Simulation summary

r2SCAN gives tetragonal ordered Mg₀.₅Cd₀.₅Te (P4/mmm) (uniaxial strain ε = -1.5% along [001]) (remark: without LO-TO splitting) a highest phonon wavenumber at q = 0 (without LO–TO splitting) of 165 1/cm.